Simulation summary

When an O atom (in C2F3O2; bonded to C, and to Al of the surface) of reacted CF3COOH (split into C2F3O2 (on Al) and H (on O)) on OH-terminated amorphous Al₂O₃ (7.2 OH nm⁻²) (adsorbed at an areal density of 0.90/nm²) is calculated with r2SCAN ΔSCF on r2SCAN+rVV10 geometries (remark: not checked against measurements; one small patch, and a learned potential made the glass; the surface is metastable, as it has a lower form; other products may be lower), the ΔEB(O 1s) relative to C-bonded O in CF₃COOH gas is -1.54 eV, the initial-state component of the O 1s binding energy shift with respect to O bound to C in gaseous CF₃COOH is -0.33 eV and the O 1s final-state shift (screening part only) vs. C-bonded O in CF₃COOH(g) is -1.21 eV. When an O atom (neighbours Zn at 1.95 Å (which has 4 O), Zn at 1.96 Å (3 O), Zn at 2.05 Å (3 O), In at 2.13 Å (5 O); 3.35 Å from the defect) at an O vacancy (charge 0; the missing O was bonded to 1 In and 2 Zn; nearest metals Zn at 1.6 Å, In at 1.8 Å, Zn at 2.1 Å, Zn at 3.8 Å and In at 4.0 Å) in amorphous InGaZnO4 of low density (5.24 g/cm³) is calculated with r2SCAN ΔSCF (remark: not checked against measurements; a learned potential made the glass), the O 1s core-level binding energy shift relative to the O average in the defect-free film is 0.13 eV. We ran r2SCAN ΔSCF on r2SCAN+rVV10 geometries on an O atom (in CHO; bonded to C, and to Ir of the surface) of reacted HCHO (split into CHO (on Ir and O) and H (on Ir)) on Ir(111), with a quarter layer of O in fcc hollows (2×2) (coverage 0.98 per nm²) (remark: not checked against measurements; other products may be lower) and found that its ΔEB(O 1s) relative to C-bonded O in HCHO gas with the surface's pre-adsorption work function added is -2.30 eV, its O 1s BE shift, initial-state part (adsorbate-free surface WF added, reference: O bonded to C in gas-phase HCHO) is 1.57 eV and its screening term in ΔEB(O 1s) relative to C-bound O in HCHO(g), with the adsorbate-free work function φ added to the Fermi-referenced EB is -3.87 eV. When the Mg–Ge complex (Mg_Si–Ge_Si) in α-quartz silicon dioxide (space group P3₂21, #154) (charge -2, atom: O with 1 Ge at 1.68 Å and 1 Mg at 1.92 Å, 1.7 Å from the defect) is calculated with r2SCAN ΔSCF (remark: such values missed their lab check), the O 1s binding energy shift with respect to the pristine bulk is -4.12 eV, the initial-state contribution to the O 1s core-level shift relative to the perfect crystal is -3.36 eV and the ΔEB(O 1s) due to final-state effects (vs. the pristine host) is -0.76 eV. We ran r2SCAN ΔSCF on Ca on Zr's site in monoclinic ZrO2 (space group P21/c) (charge -2, atom: O with 2 Zr at 1.97 to 2.06 Å and 1 Ca at 2.22 Å, 2.2 Å from the defect) (remark: such values missed their lab check) and found that its O 1s binding energy shift with respect to the corresponding site in the pristine bulk is -0.87 eV, its O 1s core-level shift with respect to the site-averaged pristine bulk value is -1.09 eV, its O 1s BE shift due to initial-state effects, relative to the same lattice site in the pristine bulk is -0.91 eV and its screening contribution to the O 1s binding-energy shift with respect to the corresponding site in the pristine crystal is 0.04 eV. When an O atom (neighbours Ga at 1.89 Å (which has 5 O), In at 2.11 Å (6 O), In at 2.14 Å (5 O); 2.81 Å from the defect) at an O vacancy holding one H (charge -1; as H on metal; the missing O was bonded to 1 In and 2 Ga; nearest metals Ga at 1.9 Å, In at 2.0 Å, Ga at 2.4 Å, Ga at 3.4 Å and Ga at 3.6 Å) in amorphous In-Ga-O with In:Ga = 1:5 is calculated with r2SCAN ΔSCF (remark: not checked against measurements; a learned potential made the glass; metals trap two of the electrons, and in HSE06 such forms are almost never as stable as charge +1; without the cell's charged background, about 0.2 eV higher per unit of positive charge), the O 1s core-level binding energy shift relative to the O average in the defect-free film is -0.80 eV. When an O atom (neighbours Ga at 1.89 Å (which has 4 O), In at 2.14 Å (5 O), In at 2.26 Å (5 O), Zn at 2.28 Å (4 O); 2.5 Å from the defect) at an O vacancy holding one H (charge +1; as H on metal; the missing O was bonded to 2 In, 1 Ga and 1 Zn; nearest metals In at 2.1 Å, Zn at 2.2 Å, In at 2.2 Å, Ga at 2.4 Å and In at 3.6 Å) in amorphous 10:1:1 indium-gallium-zinc oxide is calculated with r2SCAN ΔSCF (remark: not checked against measurements; a learned potential made the glass; without the cell's charged background, about 0.2 eV higher per unit of positive charge), the O 1s core-level binding energy shift relative to the O average in the defect-free film is 0.78 eV. We ran r2SCAN ΔSCF on a substitutional vanadium impurity at the Hf site in monoclinic hafnium dioxide (charge +1, atom: O with 1 V at 1.76 Å and 2 Hf at 2.23 to 2.27 Å, 1.8 Å from the defect) (remark: such values missed their lab check) and found that its O 1s binding energy shift with respect to the corresponding site in the pristine bulk is 0.89 eV, its O 1s core-level shift with respect to the site-averaged pristine bulk value is 0.65 eV, its O 1s BE shift due to initial-state effects, relative to the same lattice site in the pristine bulk is 1.63 eV and its screening contribution to the O 1s binding-energy shift with respect to the corresponding site in the pristine crystal is -0.74 eV. We ran HSE06 ΔSCF on r2SCAN geometries on the vacancy–Al complex (Va_O–Al_Ti) in anatase titania (charge +1, atom: O with 1 Al at 1.85 Å and 2 Ti at 1.92 Å, 1.9 Å from the defect) (remark: such values missed their lab check; HSE06 may give another structure) and found that its O 1s binding energy shift with respect to the pristine bulk is 0.07 eV. We ran PBEsol ΔSCF on r2SCAN geometries on a substitutional F impurity at the O site (F_O) in α-quartz germanium oxide (charge -1, atom: O with 2 Ge at 1.73 to 1.86 Å, 2.7 Å from the defect) (remark: such values missed their lab check) and found that its O 1s binding energy shift with respect to the pristine bulk is -1.56 eV. When an O atom (bonded to 4 Hf at 2.07 to 2.36 Å; 5.0 Å into the monoclinic HfO2(001) from the electrode's outer plane) in a stack of TaC–monoclinic HfO₂–TaC junction with all three layers (001)-oriented is calculated with PBEsol ΔSCF on r2SCAN geometries (remark: atoms' shifts narrowly missed their lab check; one small model of the interface; the shift's zero is unsure by a few tenths of an eV), the O 1s binding energy shift relative to the average in monoclinic HfO₂(001) at 3 to 5.5 Å from the metal is 0.33 eV, the initial-state (IS) core-level shift ΔEIS of O 1s, with the mean binding energy 3 to 5.5 Å away from the metal in monoclinic HfO₂(001) taken as zero is 0.33 eV and the O 1s final-state shift in BE vs. the average 3–5.5 Å from the metal in m-HfO₂(001) is 0.00 eV. We ran r2SCAN ΔSCF on an O atom (neighbours In at 1.99 Å (which has 4 O), In at 2.05 Å (5 O), In at 2.13 Å (6 O); 2.01 Å from the defect) at an O vacancy (charge +2; the missing O was bonded to 3 In; nearest metals In at 2.2 Å, In at 2.3 Å, In at 2.3 Å, In at 3.6 Å and In at 3.6 Å) in amorphous In-Ga-O with In:Ga = 3:1 (remark: not checked against measurements; a learned potential made the glass; without the cell's charged background, about 0.2 eV higher per unit of positive charge) and found that its O 1s core-level binding energy shift relative to the O average in the defect-free film is 0.20 eV. When an O atom (bonded to 1 Ge at 1.76 Å and 3 Hf at 2.21 to 2.60 Å; 0.9 Å into the amorphous HfO2 from the interface) in a stack of HfO₂/Ge(001) interface is calculated with PBEsol ΔSCF on HSE06 geometries (remark: atoms' shifts narrowly missed their lab check; one small model of the interface), the O 1s binding energy shift relative to the average inside the amorphous HfO₂ is 0.46 eV, the initial-state shift ΔEB of the O 1s level relative to its mean in the interior of the amorphous HfO₂ is 0.82 eV and the screening contribution to the O 1s binding energy shift relative to the average in the amorphous HfO₂ interior is -0.36 eV. When an O atom (bonded to 2 Si at 1.62 to 1.63 Å with an angle of 122°; 5.5 Å into the amorphous SiO2 from the interface) in a stack of amorphous HfO2 on amorphous SiO2 (model 2) is calculated with r2SCAN ΔSCF on HSE06 geometries (remark: atoms' shifts narrowly missed their lab check; one small model of the interface; includes this model's interface dipole), the O 1s binding energy shift relative to the average inside the amorphous HfO₂ is 1.80 eV. We ran PBEsol ΔSCF on r2SCAN geometries on an O atom (bonded to 1 Al at 1.90 Å, 2 Hf at 2.05 to 2.17 Å and 1 Ti at 2.33 Å; 1.6 Å into the monoclinic HfO2(001) from the electrode's outer plane) in a stack of Ti₃AlC–monoclinic HfO₂–Ti₃AlC junction with all three layers (001)-oriented (remark: atoms' shifts narrowly missed their lab check; one small model of the interface; the stack's own moments are left out; the shift's zero is unsure by a few tenths of an eV) and found that its O 1s binding energy shift relative to the average in monoclinic HfO₂(001) at 3 to 5.5 Å from the metal is -0.09 eV, its initial-state (IS) core-level shift ΔEIS of O 1s, with the mean binding energy 3 to 5.5 Å away from the metal in monoclinic HfO₂(001) taken as zero is 0.26 eV and its O 1s final-state shift in BE vs. the average 3–5.5 Å from the metal in m-HfO₂(001) is -0.35 eV. When an O atom (bonded to C, and to 2 Mo of the surface) of intact adsorbed RuCpEt(CO)2 on 0.5 ML O(3-fold hollow)/Mo(110)-(2×1) (adsorbed at an areal density of 0.89/nm²) is calculated with PBEsol ΔSCF on r2SCAN+rVV10 geometries (remark: not checked against measurements), the core-level O 1s binding-energy shift (relative to O bonded to C in gaseous RuCpEt(CO)2, after adding the adsorbate-free surface's work function) is -1.83 eV.